Calculated properties

At the r2SCAN+rVV10 level, the reaction Ta-N + H2O → Ta-OH + H-N of one molecule with one Ta-N bond in amorphous Ta3N5 (at one 2.06 Å bond picked for a low transition state, with the attacked Ta bonded to 6 N, and the leaving N to 3 Ta at angles of 103° and 119° to the bond, with the molecule beside it, before it reacts) (remark: a learned potential made the glass; other bonds change too) shows a Bader charge of the attacked Ta of 2.60 e, a Bader charge of the leaving N of -1.58 e, a Bader charge of the molecule's O of -1.32 e and a Bader charge of the transferred H of 0.64 e.
According to a collision-limit estimate on ωB97M-V//PBE0-D3(BJ), the gas-phase reaction [Li(NH2)]2 → 2 Li(NH2) (remark: not checked against measurements) has a log10 of an upper bound on the high-pressure rate constant in s⁻¹ (200 °C) of -9.9, a log10 of an upper bound on the high-pressure rate constant in s⁻¹ (300 °C) of -5.1 and a log10 of an upper bound on the high-pressure rate constant in s⁻¹ (400 °C) of -1.7.
According to scalar-relativistic r2SCAN, a pair of neutral Be and F atoms in vacuum (lowest electronic state found, spin-unrestricted) has a net number of unpaired spins (0.05 Å apart) of 1, a net number of unpaired spins (0.07 Å apart) of 1, a net number of unpaired spins (0.1 Å apart) of 1, a net number of unpaired spins (0.125 Å apart) of 1, a net number of unpaired spins (0.15 Å apart) of 1 and a net number of unpaired spins (0.2 Å apart) of 1.
According to r2SCAN meta-GGA, an In atom (neighbours O at 2.14, 2.16, 2.25 and 2.27 Å; nearest metal Ga at 3.06 Å; 2.02 Å from the defect) with the most spin in its sphere at an O vacancy holding one H (charge 0; as H on metal; the missing O was bonded to 2 In and 1 Ga; nearest metals In at 2.0 Å, Zn at 2.2 Å, Zn at 2.6 Å, Zn at 2.7 Å and Ga at 2.9 Å) in amorphous InGaZnO4 (cooled at 270 K/ps) (remark: not checked against measurements; a learned potential made the glass; it may ionize in a larger cell; this method's Ga and In couplings were 30 to 70% too small in two measured radicals; the isotropic part lacks core polarization) has an isotropic ¹¹⁵In hyperfine coupling of 5975 MHz, a principal ¹¹⁵In hyperfine value (smallest in size) of 5907 MHz, a principal ¹¹⁵In hyperfine value (middle in size) of 5910 MHz and a principal ¹¹⁵In hyperfine value (largest in size) of 6109 MHz.
According to GGA-PBEsol, a cluster of 3 Cu atoms on the bare TiC(100) surface (lowest form found, unreacted with the surface) (remark: the same calculation in r2SCAN+rVV10 missed its lab check) has a binding energy per atom against isolated adatoms (positive if bound) of 0.61 eV, an energy to detach one atom as an isolated adatom of 1.10 eV, an energy per atom relative to the bulk metal of 0.84 eV and a binding energy per atom against free atoms (positive if bound) of 3.24 eV.
At the r2SCAN meta-GGA level, RuAl (Pm-3m) (in shear on (001) along [100], other stresses relaxed) (remark: past the first instability in r2SCAN) shows a distance between the Ru-Al neighbours that the load stretches most (at 17.5% shear strain) of 2.756 Å, a distance between the Ru-Al neighbours that the load stretches most (at 21% shear strain) of 2.795 Å, a distance between the Ru-Al neighbours that the load stretches most (at 24.5% shear strain) of 2.836 Å, a distance between the Ru-Al neighbours that the load stretches most (at 28% shear strain) of 2.877 Å and a distance between the Ru-Al neighbours that the load stretches most (at 31.5% shear strain) of 2.920 Å.
At the r2SCAN meta-GGA level, Mg-substituted polar orthorhombic HfO$_{2}$ with Mg on 3.12% of cation sites and 1.56% of the O sites vacant to compensate it ((111) film at -3% biaxial strain, one quasi-random Hf31MgO63 cell, single domain, axis 1 the long one and 3 along the polarization as counted from fluorite) (remark: not checked against measurements) shows a piezoelectric constant d33,f of a clamped film (along its normal) of -3.63 pm/V.
At the harmonic transition-state theory on rev-vdW-DF2 level, the reaction NH3* + I* → NH2* + HI* on Si-terminated NiSi2(111) (remark: this method missed its lab check on barriers; a lower minimum lies just before the saddle) shows a log10 of the forward rate constant in s⁻¹ (200 °C, per site at unit coverages) of 3.8, a log10 of the forward rate constant in s⁻¹ (300 °C, per site at unit coverages) of 5.7 and a log10 of the forward rate constant in s⁻¹ (400 °C, per site at unit coverages) of 7.0.
According to DD-r2SCAN + one-dimensional multiphonon theory with HSE06 coupling, a vanadium-for-Si substitution in beta-Si$_{3}$N$_{4}$ (P6$_{3}$/m, no. 176) (net spin 2 μB at charge -1 and 3 μB at charge -2) (remark: other routes probably dominate; such values missed their lab check badly, and real capture can be far faster) has a direct multiphonon capture cross-section at 300 K (electron capture at charge -1) of 9.9e-22 cm².
At the transition-state theory on r2SCAN+rVV10 level, tetrakis(dimethylamido)hafnium adsorbed on a full inhibitor layer of chlorotrimethylsilane (bound by SiMe3Cl → SiC3H9* + Cl*; 2.0 per nm²), less one molecule per cell, on bare W(110) surface (1.48 nm² cell, gas at 10 Pa) (remark: not checked against measurements; the inhibitors move aside, over an unknown barrier; with estimated vibrations) shows a log10 of the equilibrium fractional coverage by the intact molecule, ignoring reactions (250 °C) of 0.0.
At the rev-vdW-DF2 level, EtOH adsorbed on bare Pd(111) (coverage 0.95 per nm², intact) shows a shortest bond from adsorbate O to surface Pd of 2.33 Å.
According to rev-vdW-DF2 with spin-orbit coupling, a 4-layer stack of H-MoTe2 in AbA BcB CbC BcB stacking (sites lettered from the bottom, anions in capitals) (remark: not checked against measurements) has a valence band maximum relative to the vacuum above (at K) of -4.943 eV, a share of the valence band maximum on layer 1 from the bottom of 1 %, a share of the valence band maximum on layer 2 from the bottom of 43 %, a share of the valence band maximum on layer 3 from the bottom of 10 %, a share of the valence band maximum on layer 4 from the bottom of 46 % and a conduction band minimum relative to the vacuum above (at 0.60 of the way from Γ to K) of -4.160 eV.
At the scalar-relativistic MP2 level, a pair of neutral Ni and Ga atoms in vacuum (lowest electronic state found, head-on collision, by centre-of-mass energy) (remark: not checked against measurements; far from CCSD(T), as second order isn't enough) shows a distance of closest approach (at 1 eV) of 1.585 Å, a distance of closest approach (at 3 eV) of 1.525 Å and a distance of closest approach (at 10 eV) of 1.393 Å.
At the HSE06 hybrid DFT level, Si substituting for C close to the interface of SiO$_{2}$ with the polar 4H-SiC surfaces (1.1 Å into the 4H-SiC from interface 1, the Si face, (0001), of 4H-SiC against SiO2, at a site bonded to 4 Si, Fermi level at the VBM of 4H-SiC, against Si and graphite) (remark: one site in one model; not checked against measurements) shows a formation energy (charge +2) of 3.20 eV, a formation energy (charge +1) of 3.04 eV and a formation energy (charge 0) of 3.19 eV.
At the r2SCAN meta-GGA level, the (111)[1-10] symmetric tilt grain boundary in θ-CuAl2 (remark: not checked against measurements; may include another fault beside the boundary; a lower structure may exist) shows a grain boundary energy of 0.449 J/m² and an excess volume per area of 0.04 Å.
At the r2SCAN+rVV10 level, a free-standing (001) film of 6 cation layers cut from polar orthorhombic (Pca21) ZrO2 (polar axis c, with 2 × (O replaced by NH) on each face per 27 Å² cell, faces named by its polarization as cut) (remark: not checked against measurements; the film left that phase as it relaxed, and what it became depends on the search) shows a mean bond length in cation layer 1 (counted from the polarization's positive face) of 2.093 Å, a mean bond length in cation layer 2 (counted from the polarization's positive face) of 2.160 Å, a mean bond length in cation layer 3 (counted from the polarization's positive face) of 2.157 Å, a mean bond length in cation layer 4 (counted from the polarization's positive face) of 2.157 Å, a mean bond length in cation layer 5 (counted from the polarization's positive face) of 2.160 Å and a mean bond length in cation layer 6 (counted from the polarization's positive face) of 2.093 Å.
At the r2SCAN+rVV10//rev-vdW-DF2 level, TaN adsorbed on N-terminated ε-TaN(10-11) (remark: the same calculation in rev-vdW-DF2 missed its lab check) shows a formation energy (against Ta(s), NH3(g) and H2(g)) of -0.32 eV.
According to rev-vdW-DF2, the Al$_{3}$Sc(111) slab with one As atom substituted at the Sc site 2.6 Å below its Al/Sc-terminated surface (As relaxes off the site) (remark: this method missed its lab check on pure metals) has a substitution energy (As taken from gaseous AsH3 minus 3/2 H2, Sc returned to solid Sc) of 1.34 eV and a segregation energy (from the like site 4.9 Å deep, negative if this site is favored) of -0.75 eV.
According to rev-vdW-DF2 with HSE06 band edges, an Ag$_{Hf}$ center in m-HfO$_{2}$ (with the pure elements as reservoirs) (remark: not checked against measurements) has a formation energy with Fermi level in mid gap of 10.72 eV and a most stable charge with Fermi level in mid gap of -2 e.
At the RPBE//rev-vdW-DF2 level, CH$_{3}$CHC(O)CHCHCHCH(a) → CH$_{3}$CHC(O)CHCHCHC(a) + H(a) on the Ir(111) facet (remark: not checked against measurements) shows a reaction energy (each species adsorbed separately) of 0.01 eV.
At the transition-state theory with Eckart tunneling on PW6B95-D3(BJ)//ωB97X-D3(BJ) level, the abstraction SiHCl$_{3}$(g) + CH$_{3}$(g) → SiCl$_{3}$(g) + CH$_{4}$(g) shows a log10 of the rate constant in cm³ molecule⁻¹ s⁻¹ (100 °C, high-pressure limit) of -14.1, a log10 of the rate constant in cm³ molecule⁻¹ s⁻¹ (200 °C, high-pressure limit) of -13.7, a log10 of the rate constant in cm³ molecule⁻¹ s⁻¹ (300 °C, high-pressure limit) of -13.5 and a log10 of the rate constant in cm³ molecule⁻¹ s⁻¹ (400 °C, high-pressure limit) of -13.3.
At the HSE06 hybrid DFT level, Cu on Si's site in 4H-SiC (P63mc) (4H polytype, charge -2, spin 1/2, on the hexagonal site of Si, about Cs symmetry, nucleus: Cu with 4 C at 2.01 to 2.05 Å, part of the defect and with the most spin) (remark: transition-metal guests' couplings missed their lab check; much of the isotropic part may be the PAW potential's error; the orbital term is left out, and may be large) shows a principal ⁶³Cu hyperfine value (smallest in size) of -31.4 MHz, a principal ⁶³Cu hyperfine value (middle in size) of 83.4 MHz, a principal ⁶³Cu hyperfine value (largest in size) of -483 MHz and a core-polarization part of the isotropic ⁶³Cu hyperfine coupling of -116 MHz.
At the r2SCAN meta-GGA level, an O atom (bonded to 2 In and 1 Ga; 1.67 Å from the defect) at interstitial H (charge -1; as a hydroxyl; nearest metals Ga at 2.5 Å, Ga at 2.6 Å, In at 2.7 Å, In at 2.7 Å and In at 2.8 Å) in a-InGaZnO (In:Ga:Zn = 2:1:1) (remark: such values missed their lab check; a learned potential made the glass; metals trap two of the electrons, and in HSE06 such forms are almost never as stable as charge +1; includes a lasting rearrangement of the glass) shows a quadrupole coupling C_Q of ¹⁷O of 4.39 MHz and a field-gradient asymmetry η of 0.37.
At the r2SCAN ΔSCF on r2SCAN+rVV10 geometries level, a C atom (bonded to O and 3 C) of gaseous tert-butanol (tBuOH) (isolated molecule) shows a core-level C 1s binding energy (from the vacuum level, calibrated to one measured line) of 292.21 eV, a core-level C 1s binding-energy shift (relative to C bonded to 4 H in gaseous CH4) of 1.36 eV, an initial-state part of the C 1s shift (relative to C bonded to 4 H in gaseous CH4) of 2.21 eV and a final-state (screening) part of the C 1s shift (relative to C bonded to 4 H in gaseous CH4) of -0.85 eV.